| Formula | Symmetry | System | Theory | Remark | E_f [eV] |
|---|---|---|---|---|---|
| hexagonal Cu1 Nb2 Zn3 | P6₃/mmc | neutral Cu monovacancy (V_Cu), 36-atom cell, from the pure elements | BEEF-vdW | doubtful: it includes the strain energy of another functional's geometry | 1.4 |